Calculated properties

Ta(110) on top of rock salt-structured NaF(001) by r2SCAN+rVV10 with HSE06 band edges => electron barrier 2.15 eV
Ta contact to InGaAs2(001) by r2SCAN with HSE06 band edges (remark: this method failed a lab check: a barrier's change between two contacts on one III–V crystal; this method failed a lab check: a barrier's change between two nitrides or other such compounds on Si or Ge) => electron barrier -0.0276 eV, hole barrier 0.547 eV
Al(111) [Fm-3m] contact to MgPSe3(0001) [R-3] by r2SCAN+rVV10 with HSE06 band edges (remark: this method failed a lab check: a barrier's change between two metals on one substrate) => electron barrier 1.34 eV, hole barrier 1.66 eV
ScSi(111) [Cmcm] contact to CaCd2As2(10-11) [P-3m1] by r2SCAN+rVV10 with HSE06 band edges (remark: this method failed a lab check: a barrier's change between two metals on one substrate) => electron barrier 0.312 eV, hole barrier 0.593 eV
Ag(100) [Fm-3m] contact to Sr2TiO4(001) [I4/mmm], fit 2 by r2SCAN+rVV10 with HSE06 band edges (remark: this method failed a lab check: a barrier's change between two metals on one substrate) => electron barrier 0.909 eV, hole barrier 2.63 eV
TiAl3(001) [I4/mmm] contact to YOF(0001) [R-3m] by r2SCAN+rVV10 with HSE06 band edges (remark: this method failed a lab check: a barrier's change between two metals on one substrate) => electron barrier 1.92 eV, hole barrier 4.74 eV
V3Sn(110) [Pm-3n] contact to BAs(110) [F-43m] by r2SCAN+rVV10 with HSE06 band edges (remark: this method failed a lab check: a barrier's change between two metals on one substrate) => electron barrier 1.47 eV, hole barrier 0.281 eV
Ni3Se2(11-20) [R32] contact to LaSb5O12(10-14) [R-3m], fit 2 by r2SCAN+rVV10 with HSE06 band edges (remark: this method failed a lab check: a barrier's change between two metals on one substrate) => electron barrier 1.68 eV, hole barrier 3.03 eV